Formula; System; Method; Remark; Result
CH₃CH₂CH₂C on Si-terminated C54-TiSi₂(111); -; optB88-vdW//rev-vdW-DF2; the same calculation in rev-vdW-DF2 missed its lab check; ΔE_form (ref. CH₄(g) and H₂(g)) 2.95 eV
O vacancy near the interface of SiO₂ on Si₀.₇₅Ge₀.₂₅(110) at the in-plane lattice constant of Si; SiO₂ (amorphous), 2.6 Å in from interface 2, site with silicon coordination 2, μe at the Si₀.₇₅Ge₀.₂₅ valence band top, energy referred to O₂ molecules; hybrid DFT (HSE06); "one site in one model; not checked against measurements"; ΔHf (q = 0) 5.03 eV
O-site N dopant in amorphous InGaZnO (In/Ga/Zn = 2/1/3); O site originally coordinated by three In (2.10, 2.10, 2.26 Å) and one Zn (2.17 Å), EF at the CBM, relative to ½N₂ and ½O₂; hybrid DFT (HSE06); "a learned potential made the glass; not checked against measurements, and a related check on crystals missed; a single hole may be bound too weakly; one site in one model"; charged-state formation energy (q = 0) 4.79 eV
NH₂ on Si-terminated RhSi(011) (MnP prototype, axes b < a < c); -; optB88-vdW//rev-vdW-DF2; the same calculation in rev-vdW-DF2 missed its lab check; ΔE_form (ref. NH₃(g) and H₂(g)) -0.95 eV